compound; space group; system; functional; remark; result
ZrSiO4; I41/amd; vacancy of O next to a vacancy of Si, charge -1, spin 1/2, about C1 symmetry, nucleus: O with 1 Si at 1.62 Å and 2 Zr at 2.27 to 2.28 Å, 2.23 Å from the atom with the most spin; DFT-HSE06; this charge is never the stable one; "¹⁷O principal hyperfine coupling constant (smallest in magnitude) -61.3 MHz; principal component of A(¹⁷O) with the second-largest magnitude -61.5 MHz; oxygen-17 hyperfine interaction tensor eigenvalue farthest from zero -102 MHz; core-polarisation term of the isotropic ¹⁷O HFCC 9.90 MHz"
a-InGaZnO (In:Ga:Zn = 1:3:6); -; "O atom (of a hydroxyl; neighbours Ga at 1.87 Å (which has 5 O), Zn at 2.05 Å (4 O); H at 1.022 Å; 1.02 Å from the defect) at interstitial H (charge +1; as a hydroxyl; nearest metals Ga at 2.4 Å, Ga at 2.5 Å, Zn at 2.6 Å, Zn at 2.7 Å and Ga at 2.9 Å)"; DFT-r2SCAN; "not checked against measurements; a learned potential made the glass; without the cell's charged background, about 0.2 eV higher per unit of positive charge; with the core hole its sign may differ"; "initial-state ΔBE(O 1s) vs. the O mean in the defect-free film 0.69 eV; initial-state contribution to the O 1s binding energy shift, referenced to the same atom with no defect present 1.23 eV"
Sn substituting for one Al atom in the outermost atomic layer of Al-terminated NiAl(100); -; -; BEEF-vdW on rescaled rev-vdW-DF2 geometries; "the same calculation in rev-vdW-DF2 missed its lab check on pure metals; the clean slab may be magnetic"; substitution energy referenced to solid α-Sn and solid Al -0.27 eV
α-Al2O3; R-3c; Zn on Al's site, net spin 2 μB at charge +1 and 1 μB at charge 0; DFT-HSE06; -; "mass-weighted lattice relaxation ΔQ between the +1 and 0 charge states 0.99 amu^½ Å; ΔR_max between charge states +1 and 0 0.08 Å"
SiMe3Cl adsorbed on bare Ge(111), with adatoms and rest atoms (2×2); -; molecular adsorption, coverage 0.60 nm⁻²; r²SCAN+rVV10; -; "net QTAIM charge of the adsorbate -0.05 e; shift in the local vacuum level above the surface upon adsorption -0.27 eV"
F/AlN(0001) at θ = 0.75 F per surface Al; -; "Cl atom (bonded to Ti; one of 2 alike) of intact adsorbed TiCl4, adsorbate coverage of 1.00 per nm²"; r²SCAN+rVV10; "the slab has an unscreened polarization field; a bond of the surface opens"; "Cl-Ti bond distance 2.16 Å; perpendicular height above the outermost heavy atom of the adsorbate-free substrate 2.6 Å"
Si0.75Ge0.25(001)-(2×1) with H background coverage around the reaction site; -; reaction Ge2H6(g) → GeH3* + GeH3* (dissociative adsorption) at the two atoms of one dimer (bare Si and bare Si), surface supercell of 2.41 nm²; HSE06-D3(BJ)//r²SCAN+rVV10 with a ωB97M-V cluster correction; "not checked against measurements; one random arrangement of the alloy"; E_ads before reaction (negative = bound) -0.63 eV
gaseous Ga(NHMe)3; -; name: tris(methylamido)gallium; CCSD(T)//ωB97X-D3(BJ); "not checked against measurements; the ion is at best metastable"; "adiabatic electron affinity (EA_a) -0.19 eV; vertical detachment energy of the anion 0.63 eV"
a-InGaZnO (In:Ga:Zn = 2:1:2); -; "In atom (neighbours O at 2.07, 2.11, 2.12, 2.16 and 2.18 Å; nearest metal Zn at 3.00 Å; 5.28 Å from the defect) at an O vacancy holding one H (charge 0; as H on metal; the missing O was bonded to 2 Ga and 1 Zn; nearest metals Ga at 1.7 Å, Zn at 1.9 Å, Ga at 2.3 Å, Zn at 3.0 Å and In at 3.4 Å)"; DFT-r2SCAN; "a learned potential made the glass; it may ionize in a larger cell; this form is never the stable one in HSE06"; "s contribution to the local spin moment in the PAW sphere 0.007 electrons; spin-up minus spin-down p occupancy of the atom's PAW sphere 0.003 electrons; d-projected spin population within the atomic PAW sphere 0.001 electrons"
P on Si's site near the interface of Si4O5N2 on Si(001); -; 1.6 Å into the amorphous Si4O5N2 from interface 2, at a site bonded to 1 N + 3 O, Fermi level at the VBM of Si, against black P and Si; DFT-HSE06; "one site in one model; includes a wider rearrangement of the stack; not checked against measurements"; "defect formation energy E_f for q = 0 3.70 eV; defect formation energy E_f for q = -1 5.08 eV"
gas-phase dissociative ionization e⁻ + TeCl(NEt2) → TeCl⁺ + NEt2 + 2 e⁻; -; -; CCSD(T)//ωB97X-D3(BJ); not checked against measurements; thermochemical threshold Eth(0 K) 10.87 eV
SiO2/4H-SiC(1-100) stack; -; "O atom (bonded to 3 Si at 1.75 to 1.80 Å; 4.4 Å from the defect's centre; 2.8 Å into the amorphous SiO2 from the interface) at an O vacancy (charge +2; 5.4 Å into the amorphous SiO2 from the interface) in a stack"; HSE06 ΔSCF; "atoms' shifts narrowly missed their lab check; one small model of the interface"; XPS binding-energy shift of O 1s from the same atom's defect-free value 3.26 eV
4H-SiC(0001), with one H on each top Si atom; -; etch step (*C)3Si• + HCl(g) → (*C)3SiCl + H(g) (the dangling bond taking Cl from HCl), 0.98 nm² cell; r²SCAN+rVV10; on the hexagonally stacked one of this polytype's two terraces; "Si-Cl distance at the transition state (a bond that the reaction forms) 2.39 Å; scissile Cl–H bond length in the transition structure 1.50 Å; TS imag. freq. (lower limit) 258 cm-1"
encounter complex of NiCl2 and SiHCl3 en route to the oxidative-addition product NiH(SiCl3)Cl2 in the gas phase; -; 2S+1 = 3; PBE0-D3(BJ)//ωB97X-D3(BJ); not checked against measurements; relative enthalpy ΔH at 298 K (isolated reactants taken as zero) -33.3 kJ mol⁻¹
C diffusion along the coincidence interface of Rh(111) with two sheets of graphene; -; 13 surface cells on 16 of graphene, rotated 13.9°, with graphene strained by -1.6% and -1.6%; rev-vdW-DF2; "the same calculation in r2SCAN missed its lab check; an idealized interface"; "energy of substitutional C relative to the lowest-energy C configuration there 1.02 eV; energy of the C interstitial relative to the lowest-energy C configuration there 0.00 eV"
amorphous ternary oxide containing gallium and zinc in a mole ratio of 5 to 1; -; "O atom (bonded to 4 Ga; 2.62 Å from the defect) at an O vacancy holding one H (charge +1; as H on metal; the missing O was bonded to 3 Ga; nearest metals Ga at 1.8 Å, Ga at 1.8 Å, Ga at 2.0 Å, Zn at 2.9 Å and Ga at 3.0 Å)"; DFT-r2SCAN; "not checked against measurements; a learned potential made the glass; without the cell's charged background, about 0.2 eV higher per unit of positive charge; with the core hole its sign may differ"; "initial-state ΔBE(O 1s) vs. the O mean in the defect-free film 0.33 eV; initial-state contribution to the O 1s binding energy shift, referenced to the same atom with no defect present 0.00 eV"